Calculated properties

According to HSE06+D3(BJ), C6Cl2N2S4 (space group P21/c) (at 2 GPa) has a calculated band gap of 1.12 eV.

According to PBEsol+SOC, Na3Mg4Y (space group P4/mmm, No. 123) has a density of states within about 0.2 eV of the Fermi level of 0.689 states/eV per atom.